Simulation summary

Task: estimate the rev-vdW-DF2 result for Ni(CH2CHCH2)Cp adsorbed on Al/Ni-terminated NiAl(110) precovered with 3.0 (Cp) per nm² (1.64 nm² cell).
Answer: longest Ni–C bond in the adsorbed species 2.15 Å and longest C–C bond in the adsorbed species 1.45 Å